DFT results

According to r2SCAN+rVV10, SiH$_{2}$Cl$_{2}$ on p(2×1)-O/W(110), 0.5 ML O in threefold hollows (undissociated, 0.88 molecules/nm²) (remark: at best metastable, as a reacted form is lower in r2SCAN+rVV10) has a d$_{min}$(Cl_ads···W_surf), nonbonded of 3.50 Å, a largest change in Si-Cl bond length on adsorption of 0.012 Å and a largest change in Si-H bond length on adsorption of -0.004 Å.